{"formula": "monoclinic C3 Nb1 Ta1 V1", "sg": "C2/m, No. 12", "case": "67% unlike-species pairs, C2/m ordering", "xc": "GGA-PBEsol", "formation energy [eV/atom]": -0.59}